Computed values

gas-phase reaction Zr(OMe)4 + NH3 → Zr(NH2)(OMe)3 + MeOH; transition-state theory on PBE0-D3(BJ) (remark: not checked against measurements; the saddle lies below the separated products; the barrier from the reactants' complex may be much higher); log10 of the pseudo-first-order rate constant in s⁻¹ at 100 Pa of co-reactant and 200 °C: -1.0; log10 of the pseudo-first-order rate constant in s⁻¹ at 100 Pa of co-reactant and 300 °C: -0.2; log10 of the pseudo-first-order rate constant in s⁻¹ at 100 Pa of co-reactant and 400 °C: 0.4
gas-phase reaction Si2Cl6 + H2O → SiCl3(OH) + SiHCl3; transition-state theory on ωB97M-V//PBE0-D3(BJ) (remark: not checked against measurements; the barrier from the reactants' complex may be much higher); log10 of the pseudo-first-order rate constant in s⁻¹ at 100 Pa of co-reactant and 200 °C: -13.1; log10 of the pseudo-first-order rate constant in s⁻¹ at 100 Pa of co-reactant and 300 °C: -10.2; log10 of the pseudo-first-order rate constant in s⁻¹ at 100 Pa of co-reactant and 400 °C: -8.2
gas-phase reaction ZnH2 + H2S → ZnH(SH) + H2; transition-state theory on PBE0-D3(BJ) (remark: not checked against measurements; the barrier from the reactants' complex may be much higher); log10 of the pseudo-first-order rate constant in s⁻¹ at 100 Pa of co-reactant and 200 °C: -0.9; log10 of the pseudo-first-order rate constant in s⁻¹ at 100 Pa of co-reactant and 300 °C: 0.0; log10 of the pseudo-first-order rate constant in s⁻¹ at 100 Pa of co-reactant and 400 °C: 0.7
the gas-phase reaction SiMe3(NHSiMe3) + H2O → SiMe2(NHSiMe3)(OH) + CH4; transition-state theory on r2SCAN-D4//PBE0-D3(BJ) (remark: not checked against measurements; the barrier from the reactants' complex may be much higher); log10 of the pseudo-first-order rate constant in s⁻¹ at 100 Pa of co-reactant and 200 °C: -16.8; log10 of the pseudo-first-order rate constant in s⁻¹ at 100 Pa of co-reactant and 300 °C: -13.6; log10 of the pseudo-first-order rate constant in s⁻¹ at 100 Pa of co-reactant and 400 °C: -11.4